DFT results

According to PBEsol, ZrTeSe in P1, no. 1 has a density of states within about 0.4 eV of the Fermi energy of 0.340 states/eV per atom. At the r2SCAN+SOC level, Rh₂Ir₃Pt₃ in C222, no. 21 shows an average volume per atom of 14.5 Å^3/atom. According to GAM, Ir2Pt5Ge3Si5 in R3m has a density of states within about 0.4 eV of the Fermi energy of 0.521 states/eV per atom. At the PET-OMat-S (machine-learned potential) level, Hf3TiCu6 in Amm2 (remark: without LO-TO splitting) shows a highest Γ-point phonon frequency of 220 1/cm. At the PBEsol level, Nb5Cd2 in I4/mmm shows an average volume per atom of 18.3 Å^3/atom. According to r2SCAN, YAlN2 in C2/m has an average electron effective mass of 0.36 m_e. According to PET-OMat-S (machine-learned potential), NbV₂C in Cmcm, no. 63 has an E_f of -0.36 eV/atom. At the MACE-MPA-0 (machine-learned potential) level, Nb₈Ti₃AlMo₄ in Pm3̄m, no. 221 shows a polycrystalline longitudinal sound velocity of 4.952 km s⁻¹, a polycrystalline transverse sound velocity of 1.848 km s⁻¹ and a ΘD (elastic) of 243.2 K.